r²SCAN predicts that La₂AuO₄ in Cmce, no. 64 has a modulus of the gold nuclear quadrupole coupling e²Qq/h of 421 MHz and a highest Au NQR frequency of 210 MHz.
r²SCAN predicts that V₅Ru₆Ir in Immm, no. 71 has a principal component of the electric field gradient at the iridium site of -2.27 ×10²¹ V/m², an EFG asymmetry parameter η at the Ir site of 0.13, a modulus of the iridium nuclear quadrupole coupling e²Qq/h of 44.9 MHz and a highest Ir NQR frequency of 22.5 MHz.
r2SCAN with HSE06 band edges gives a terbium atom occupying a barium lattice site in orthorhombic BaTiO₃ (under the most favorable growth conditions for the defect) (remark: further charges may be stable; By its imaginary polar vibration the perfect crystal would distort at 0 K, and these numbers are for the undistorted form) a formation energy (EF = Eg/2) of -1.05 eV.
r²SCAN predicts that CuFeAu2O6 in C2/c has a Néel temperature TN of 142 K, a TMF of 275 K, a Curie–Weiss temperature of -267 K, an energy span of the magnon dispersion of 49 meV, a maximum spin-wave velocity of 15 km s⁻¹ and a lowest magnon velocity of 9.6 km s⁻¹.
r2SCAN + SOC gives Sr₄ZrN₄ in P-1, no. 2 (remark: The undoped crystal's own electrons and holes change the coefficient by 10 μV/K or more up to 10¹⁸ per cm³ at 900 K, and the second set's often at heavier doping and lower temperature too. Those values hang on the gap, and on giving electrons and holes the same relaxation time. r2SCAN usually makes a gap too narrow. HSE06 gives these bands a gap of 1.76 eV) a largest principal value of the undoped σ/τ tensor at 600 K of 3.9e-05 ×10¹⁸ per Ω m s, a second-highest principal conductivity over scattering time at 600 K without doping of 3.2e-05 ×10¹⁸ per Ω m s and an undoped conductivity-to-relaxation-time ratio in the third most conductive principal direction at 600 K of 2.5e-05 ×10¹⁸ per Ω m s.
r2SCAN + SOC predicts that Mn3NiPt12 in P4/mmm has an orbital contribution to the Ni magnetic moment with spins oriented along the c axis of 0.044 Bohr magnetons and a Ni orbital moment for magnetization along the a axis of 0.048 Bohr magnetons.
r2SCAN + SOC predicts that V₂CoGe in P2₁/m, no. 11 has a MAE per unit volume of 0.13 MJ/m³ and a magnetocrystalline energy of 0.021 meV per magnetic atom.
r2SCAN with HSE06 band edges gives the titanium self-interstitial in ordered Zr₀.₇₅Ti₀.₂₅O₂ in I-42m, no. 121 (under the most favorable growth conditions for the defect) (remark: further charges may be stable) a formation energy in the +1 charge state with the Fermi level at the valence band maximum of -0.53 eV.
r²SCAN predicts that Zr2Pd2Au in Cmcm has a principal component of the electric field gradient at the gold site of -10.7 ×10²¹ V/m², an EFG asymmetry parameter η at the Au site of 0.06, a modulus of the gold nuclear quadrupole coupling e²Qq/h of 142 MHz and a highest Au NQR frequency of 70.9 MHz.
r2SCAN+rVV10 gives rutile-type TiO₂(101) with a Cd(0001) overlayer (remark: this method failed a lab check: a work of adhesion's change between two substrates) a Young contact angle θY of 77 degrees.
r²SCAN predicts that Cs4NaMn3Br12 in Im-3m has a T_Curie of 126 K, a TMF of 225 K, a Curie–Weiss temperature of 225 K and an energy span of the magnon dispersion of 54 meV.
r2SCAN + SOC predicts that La₂CoIr in Amm2, no. 38 has a MAE per unit volume of 0.052 MJ/m³ and a magnetocrystalline energy of 0.032 meV per magnetic atom.